Computed values

Sr2ZnO3 (Immm) was studied in BLYP+D3, where its theoretical largest energy gap near the Fermi level equals 1.327 eV and its theoretical occupied-unoccupied gap equals 1.327 eV.
The (110) surface of AlN (P42/mnm) (13.1 Å film) was studied in hybrid DFT (HSE06), where its γ_surf equals 2.5 J m⁻².